DFT results

| crystal | symmetry | case | theory | computed band gap [eV] |
|---|---|---|---|---|
| caesium magnesium bromide | P63/mmc, no. 194 | - | evGW0@r²SCAN | 6.80 |
| intermetallic Mg<sub>4</sub>IrCu<sub>2</sub>(0001) surface | R-3m | 7.0 Å thin film | r²SCAN+SOC | 0.00 |